Simulation summary

Formula & Symmetry & Method & Theoretical band gap [eV] \\
\hline
tetragonal Sn$_2$CdMgP$_4$ & I$\bar{4}$, #82 & hybrid DFT (HSE06) & 1.72 \\
cubic Na$_4$CaC$_3$N$_6$ & Im$\bar{3}$m, #229 & DFT (r2SCAN) & 3.86 \\
monoclinic Si$_2$P$_6$O$_3$F$_2$ & P2, #3 & hybrid DFT (HSE06) & 1.36 \\
hexagonal CaSr$_2$Cl$_6$ & P$\bar{6}$2m, #189 & r²SCAN+rVV10 & 5.06 \\
LiZn2 & P63/mmc & r²SCAN+rVV10 & 0.00 \\
orthorhombic AgRbCs$_2$Te$_2$ & Cmcm, #63 & hybrid DFT (HSE06) & 1.82 \\
tetragonal GaAsO$_4$ & I$\bar{4}$, #82 & hybrid DFT (HSE06) & 5.69 \\
AgWO3(OH)·H2O & P21 & hybrid DFT (HSE06) & 3.08 \\